r²SCAN+rVV10 predicts that a surface N atom (bonded to 4 Ta, and to Si of the adsorbate; 0.3 Å above the adsorbate-free surface's top heavy atom) beside intact adsorbed SiH2Cl2 on bare cubic TaN(100), distorted (coverage 0.65 per nm²) (remark: the thin slab distorts; the surface is metastable, as it has a lower form; at best metastable, as a reacted form is lower) has a shortest N-Ta bond distance of 2.25 angstrom, a longest N–Ta bond length of 2.29 angstrom and a nitrogen–silicon bond distance to the adsorbate of 1.75 angstrom.